Calculated properties

With MGGAC, we obtain for CS$_{2}$ (P4$_{2}$/mnm) (under an applied pressure of 0.5 GPa) a calculated smallest direct gap of 3.316 eV.